DFT results

| compound | system | functional | remark | change in peak tensile stress relative to the pristine grain boundary [%] |
|---|---|---|---|---|
| Σ = 3 (111) symmetric tilt boundary about [1-10] in bcc tungsten decorated with interstitial carbon | one C atom per 0.17 nm² of boundary, pulled along its normal at 0 K with the lateral lattice held, 30-site bicrystal 4.5 Å across at its narrowest with boundaries 14 Å apart | RPBE | not checked against measurements; the boundary with C gave way in part first, so it may depend much on the loading steps; too small to tell from the scatter between runs | 2.8 |
| interstitial C at the Σ9 (114)[1-10] symmetric tilt grain boundary in bcc Mo | one C atom per 0.21 nm² of boundary, pulled along its normal at 0 K with the lateral lattice held, 36-site bicrystal 4.5 Å across at its narrowest with boundaries 14 Å apart | PBEsol | not checked against measurements | 31.3 |
| substitutionally Ga-doped Σ5 (210)[001] symmetric tilt GB in fcc Al | one Ga atom per 0.18 nm² of boundary, pulled along its normal at 0 K with the lateral lattice held, 32-site bicrystal 4.0 Å across at its narrowest with boundaries 15 Å apart | r²SCAN | not checked against measurements | -23.1 |
| Zr substituting for Ni at the Σ9 (221)[1-10] symmetric tilt grain boundary in CsCl-type NiAl | one Zr atom per 0.25 nm² of boundary, pulled along its normal at 0 K with the lateral lattice held, 56-site bicrystal 4.0 Å across at its narrowest with boundaries 14 Å apart | r²SCAN | not checked against measurements; a lower structure of the boundary may exist | -29.4 |